At the DFT (LDA) level, a Sc-on-Zr substitution in Co₂Zr (space group Fd-3m, no. 227) (sublattice concentration 1/8) shows a length of lattice vector a of 6.732 angstrom, an average of the 16 shortest interatomic distances from the doping site of 2.816 angstrom and a per-atom volume change ΔV/V0 of -0.387 %.
According to DFT-r2SCAN, ordered Cs₀.₇₅Rb₀.₂₅F (space group Pm-3m, no. 221) has a length of lattice vector a of 5.934 angstrom.
According to DFT-PBE, Ga substituting for Fe (site 2 of 2) in FeCoSi (space group P-3m1) (under -1.2% of biaxial strain in the (0001) plane (on the ordered crystal's own axes), 8.33% Ga) has a length of lattice vector a of 3.898 angstrom.
At the PBE+D3(BJ) level, AgInCl4 (space group P-1) shows a length of lattice vector a of 3.819 angstrom, a b lattice parameter of 6.216 angstrom, a lattice constant c of 6.814 angstrom, a volumetric mass density of 4.024 g/cm^3, a nearest-neighbor distance averaged over all atoms of 2.563 angstrom and a mean In–neighbor distance (6 nearest neighbors) of 2.563 angstrom.
At the DFT-r2SCAN level, a Ta-on-Hf substitution (site 2 of 2) in WHf₃Si₈ (space group Amm2, no. 38) (sublattice concentration 1/12) (remark: doubtful: the cells may differ in a second way, such as a distortion that only some of them made, so their differences needn't come from the stated change) shows a length of lattice vector a of 7.193 angstrom, a b lattice parameter of 3.627 angstrom, a lattice constant c of 14.29 angstrom, an average of the 10 shortest interatomic distances from the doping site of 2.721 angstrom and a per-atom volume change ΔV/V0 of -0.650 %.
According to DFT-PBE, CaCu5-type Ni₅La (space group P6/mmm, no. 191) has a length of lattice vector a of 5.001 angstrom and a lattice constant c of 3.984 angstrom. Experimentally, Ni5La (P6/mmm) has a = 5.017, c = 3.977 Å (CaCu5 type, 298 K).
At the DFT-PBEsol level, a C-on-As substitution (site 4 of 4) in Al₃BAs₄ (space group P3m1, no. 156) (sublattice concentration 1/16) shows a length of lattice vector a of 3.769 angstrom, a lattice constant c of 12.71 angstrom, an average of the 4 shortest interatomic distances from the doping site of 1.979 angstrom and a per-atom volume change ΔV/V0 of -4.766 %.
According to DFT-PBEsol, Heusler Rh₂MnGe has a length of lattice vector a of 5.995 angstrom, a volumetric mass density of 10.28 g/cm^3, a nearest-neighbor distance averaged over all atoms of 2.596 angstrom and a smallest interatomic separation of 2.596 angstrom. Experimentally, it has a = 6.03 Å (L2_1 Heusler).
According to DFT-PBEsol, SiCO₄ (space group C222₁, no. 20) has a length of lattice vector a of 6.256 angstrom, a b lattice parameter of 6.258 angstrom, a lattice constant c of 6.231 angstrom, a volumetric mass density of 2.835 g/cm^3, a nearest-neighbor distance averaged over all atoms of 1.427 angstrom and a smallest interatomic separation of 1.382 angstrom.
At the rev-vdW-DF2 level, a P-on-S substitution (site 2 of 3) in ordered WS₁.₅Se₀.₅ (space group P3m1, no. 156) (sublattice concentration 1/12) shows a length of lattice vector a of 3.213 angstrom, a lattice constant c of 12.41 angstrom, an average of the 3 shortest interatomic distances from the doping site of 2.414 angstrom and a per-atom volume change ΔV/V0 of -0.570 %.
According to DFT-PBEsol, a Br-on-I substitution in CsI (space group Fm-3m, no. 225) (sublattice concentration 1/16) has a length of lattice vector a of 7.621 angstrom, an average of the 6 shortest interatomic distances from the doping site of 3.705 angstrom and a per-atom volume change ΔV/V0 of -0.980 %.
According to DFT-PBE, hafnon (HfSiO₄) has a length of lattice vector a of 6.646 angstrom, a lattice constant c of 6.014 angstrom, a volumetric mass density of 6.766 g/cm^3, a nearest-neighbor distance averaged over all atoms of 1.722 angstrom and a mean Hf–neighbor distance (8 nearest neighbors) of 2.207 angstrom. As measured, it has a = 6.581 Å (zircon type (hafnon), synthetic) and a density of 6.976 g/cm³ (hafnon, X-ray).